Q: What does MS1 give for an Ag atom occupying a Mg lattice site in CaTi2O4-type magnesium aluminium oxide (1 in 10)?
A: The net spin moment of the cell is 1 μB and the largest spin moment on one atom is 0.466 μB.

Q: What does DFT (PBEsol) give for a P atom occupying a S lattice site (2-fold site) in PtGeS2Se in C2/m (12.5% P)?
A: The net spin moment of the cell is 0.912 μB and the largest spin moment on one atom is 0.687 μB.

Task: estimate the DFT-LDA result for a neutral Cd vacancy (site 3 of 3) in CsLiCd3O4 in Cm (27-atom cell).
Answer: net spin moment of the cell 1.999 μB and largest spin moment on one atom 0.293 μB

Q: What does r2SCANh give for a Cd atom occupying a Mn lattice site (next to 4 Co and 4 Mn) in Mn2CoAl in F-43m (1 in 16) (remark: doubtful: the run may have ended in a false, metastable or unconverged electronic or spin state)?
A: The net spin moment of the cell is 59 μB and the largest spin moment on one atom is 3.680 μB.